{"formula": "TaS2H", "sg": "R3m", "case": "two-dimensional (2D) nanosheet, 1 monolayer", "xc": "HSE06+D3", "E_vac − E_VBM [eV]": 7.17}